DFT results

amorphous Ga-Zn-O with Ga:Zn = 2:1, Ga atom (bonded to 4 O at 1.83 to 1.89 Å) (the lower in coupling of 2 such), pristine structure from quench run 6
functional: HSE06 on r²SCAN geometries
remark: such values missed their lab check; a learned potential made the glass
⁷¹Ga quadrupolar coupling constant C_Q: 9.9 MHz

amorphous-phase Ga$_2$O$_3$, Ga atom (bonded to 5 O; 2.71 Å from the defect) at interstitial H (charge -1; as H on metal; nearest metals Ga at 1.5 Å, Ga at 2.6 Å, Ga at 2.6 Å, Ga at 2.7 Å and Ga at 3.4 Å)
functional: DFT-r2SCAN
remark: such values missed their lab check; a learned potential made the glass; usually not the lowest form at this charge
⁷¹Ga quadrupolar coupling constant C_Q: 15.1 MHz
quadrupolar asymmetry parameter η$_Q$: 0.63

amorphous phase of In-Ga-Zn-O with 2:3:1 cation stoichiometry, Ga atom (bonded to 4 O at 1.80 to 1.85 Å), pristine structure from quench run 4
functional: HSE06 on r²SCAN geometries
remark: such values missed their lab check; a learned potential made the glass
⁷¹Ga quadrupolar coupling constant C_Q: -10.4 MHz

amorphous Ga-Zn-O with Ga:Zn = 5:1, Ga atom (bonded to 4 O; 2.82 Å from the defect) at an O vacancy (charge 0; the missing O was bonded to 3 Ga and 1 Zn; nearest metals Ga at 1.4 Å, Ga at 1.8 Å, Zn at 2.6 Å, Ga at 2.8 Å and Ga at 3.5 Å)
functional: DFT-r2SCAN
remark: such values missed their lab check; a learned potential made the glass; includes a lasting rearrangement of the glass
⁷¹Ga quadrupolar coupling constant C_Q: 23.5 MHz
quadrupolar asymmetry parameter η$_Q$: 0.42